DFT results

When solute K atoms in RhSi (rhodium monosilicide) (#62) (chemical-potential range limited by precipitation of the pure elements or by vacancies forming spontaneously, without other compounds as competing phases) is calculated with RPBE on r2SCAN geometries (remark: the same calculation in r2SCAN missed its lab check; this route is in doubt), the equilibrium activation energy of diffusion by Si vacancies, from its most stable site (Rh-rich) is 1.70 eV and the equilibrium activation energy of diffusion by Si vacancies, from its most stable site (Si-rich) is 4.50 eV.
When a C atom occupying a Si lattice site complexed with a F atom occupying an O lattice site (C_Si–F_O) in alpha-quartz silicon(IV) oxide (net magnetization 0 μB (q = +1), 1 μB (q = 0), metastable geometry for q = +1) is calculated with HISS (remark: it has rearranged away from the named sites), the mass-weighted displacement ΔQ between the charge states (+1/0) is 2.25 amu^½ Å and the largest displacement of an atom between the charge states (+1/0) is 0.26 Å.